DFT results

W2Ni3P (R-3m)
functional: r²SCAN
E_form: -0.2 eV atom⁻¹

HfNbS (Pnma, no. 62)
functional: r²SCAN
E_form: -0.9 eV atom⁻¹

Ca3MgHf3ZrO12 (R3, no. 146)
functional: r²SCAN
E_form: -3.5 eV atom⁻¹

NiRhBeSi (Pmmm)
functional: r²SCAN
E_form: -0.6 eV atom⁻¹